First-principles data

compound  space group  case  method  remark  result
ScTaO4  P-1  -  DFT (PBEsol)  -  lowest optical phonon at the zone centre (negative if imaginary) 126.7 cm⁻¹; mean electronic relative permittivity 5.473; long-wavelength refractive index (mean over directions) 2.339
SbInSe2Te  R3m  -  PBE+D3  doubtful: the gap is so narrow that the bands may be crossed or inverted  computed smallest direct gap 0.276 eV
orthorhombic SnSiO<sub>4</sub>  No. 65  -1% (001) biaxial strain  rigid-ion Morse (force field)  -  energy relative to the unstrained cell 3.154 meV/atom; mean in-plane stress, positive in tension -5.065 GPa
tetragonal PbMnSe<sub>2</sub>  No. 141  cell parameters taken from CaMnSe<sub>2</sub>  hybrid DFT (HSE06)  -  largest spin moment on one atom 4.462 μB
V2SSe3  P3m1  on the lattice of Nb2SSe3  vdW-DF-C09  -  net magnetic moment 0.27 μB per atom
trigonal CdMn<sub>3</sub>Se<sub>4</sub>  No. 156  +1.6% (0001) biaxial strain  DFT (PBE)  -  volume 27.3 Å³ per atom
rhombohedral Sc<sub>2</sub>InAl<sub>2</sub>N<sub>5</sub>  No. 166  +4.5% (0001) biaxial strain  DFT (PBEsol)  -  lattice constant a 3.215 Å; lattice constant c 37.06 Å; density 4.935 g/cm³; mean distance to the nearest neighbour 2.204 Å; shortest distance from In to its first shell of neighbours 2.333 Å; longest distance from In to its first shell of neighbours 2.333 Å
trigonal Ga<sub>2</sub>Al<sub>4</sub>AsPSb<sub>4</sub>  No. 156  -1.6% (0001) biaxial strain  DFT (PBE)  -  strain normal to the (0001) plane 0.785 %
NiCuBC  Amm2  -  DFT (r2SCAN)  -  density of states within about 0.2 eV of the Fermi level 0.336 states/eV per atom; mean Fermi velocity 3.567 10⁵ m/s
ScBN2  P4/mmm  -  MACE-MPA-0 (machine-learned potential)  -  volume 9.2 Å³ per atom
tetragonal RuIr<sub>2</sub>Si<sub>6</sub>  No. 139  -  DFT (PBEsol)  -  computed band gap 0.00 eV
B6O  R-3m  -4.5% uniaxial strain along [0001], other dimensions held  MACE-MPA-0 (machine-learned potential)  -  energy relative to the unstrained cell 22.89 meV/atom; uniaxial stress, positive in tension -23.28 GPa